Calculated properties

formula	space group	case	method	remark	result
dried amorphous SiO2, with strained, exposed Si and 1.4 free OH per nm²	-	reaction Ru(tmm)(CO)3 → Ru(tmm)(CO)2* + CO (Ru(tmm)(CO)3 = tricarbonyl(trimethylenemethane)ruthenium) at a full inhibitor layer of aniline (bound by aniline → C6H6N* + H*; 1.4 per nm²), 1.45 nm² cell	r2SCAN+rVV10	an unconfirmed saddle; one patch of a glass that a learned potential made; the slab has a lower form	Bader net atomic charge of the reacting O at the saddle point -1.50 e; Bader net atomic charge of the reacting Ru at the saddle point 0.89 e; Bader net atomic charge of the reacting C at the saddle point 1.10 e
monoclinic HfO2	P21/c	Al on Hf's site, net spin 2 μB at charge +1 and 1 μB at charge 0	DFT-HSE06	the same atoms are lower as another defect; such values missed their lab check	ħω_eff, charge state q = +1, along the +1/0 configuration coordinate 28 meV; relaxation energy in charge state 0, from the equilibrium geometry of charge state +1 1.17 eV; Huang–Rhys S of the final charge state 0 after a vertical transition at the geometry of charge state +1 32; ħω_eff, charge state q = 0, along the +1/0 configuration coordinate 31 meV; emission bandwidth at 0 K for electron capture by a center of charge +1 0.49 eV